{"formula": "FePd5", "case": "(010) surface slab, about 11 Å thick", "xc": "hybrid DFT (HSE06)", "mean density of states in a window of roughly ±0.2 eV centred on EF [states/eV per atom]": 0.446, "spin polarization near the Fermi level [%]": -67.43, "max. atomic spin moment ms [μ_B]": 3.844}
{"formula": "SnSSe", "sg": "P6_3mc, No. 186", "case": "gallium substituting for tin (Ga_Sn), 1 in 8", "xc": "DD-RSH-CAM", "calculated energy of the lowest unoccupied state relative to the highest occupied state [eV]": 0.000}
{"formula": "V2Si2O7", "sg": "C2/m, No. 12", "xc": "r²SCAN0", "remark": "doubtful", "calculated width of the largest electronic gap close to EF [eV]": 4.152}
{"formula": "chalcopyrite ZnGeP2", "sg": "I-42d, No. 122", "case": "niobium substituting for germanium (Nb_Ge), 1 in 8", "xc": "hybrid DFT (HSE06)", "ΔE_sub [eV]": 0.59}
{"formula": "CdSiP2", "sg": "I-42d, No. 122", "case": "tantalum substituting for cadmium (Ta_Cd), 1 in 10", "observed": "undoped CdSiP2 (chalcopyrite, I-42d): band gap 2.21 eV", "xc": "B3LYP", "calculated width of the largest electronic gap close to EF [eV]": 0.919, "calculated energy of the lowest unoccupied state relative to the highest occupied state [eV]": 0.915, "net spin magnetic moment per cell [μ_B]": 1, "max. atomic spin moment ms [μ_B]": 0.451}
{"formula": "Mg5In2Sn2", "case": "(001) film, about 12 Å thick (on the ordered crystal's own axes), with Cd for the outermost In", "xc": "hybrid DFT (HSE06)", "remark": "doubtful", "mean density of states in a window of roughly ±0.2 eV centred on EF [states/eV per atom]": 0.268}
{"formula": "WO3", "sg": "Pbcm", "case": "S substituting for O (site 1 of 3), 1 in 24", "xc": "DFT (r2SCAN)", "ΔE_sub [eV]": 3.82}
{"formula": "Fr2Te3 (110) surface", "sg": "Cmc2_1, No. 36", "case": "13.9 Å film", "xc": "DFT (r2SCAN)", "electron affinity χ [eV]": 2.99}